| formula | case | functional | remark | minimum log10 ratio of the uptake rate on W(110) to that on SiOCH at 150 °C | upper bound for the uptake rate on W(110) relative to that on SiOCH, as log10, at 150 °C |
|---|---|---|---|---|---|
| bare W(110) versus methylated amorphous SiO$_2$ (a model of SiOCH), with 2.8 Si-CH$_3$ and 1.4 OH per nm² | initial uptake of bis(ethylcyclopentadienyl)ruthenium after the inhibitor butanal (100 Pa; a full layer wherever it stays), precursor gas at 10 Pa | transition-state theory on rev-vdW-DF2//r2SCAN+rVV10 (no better than guessing on published processes) | this method missed its lab check on sticking probabilities; first steps on ideal surfaces, not a film's selectivity; one patch of a glass that a learned potential made; the limits are for a further step that takes 1 s or no time; the slab may have a lower form; this approach missed its lab check on selectivity; uptake on SiOCH may be too high; uptake on W(110) may be too high | -3.6 | -0.6 |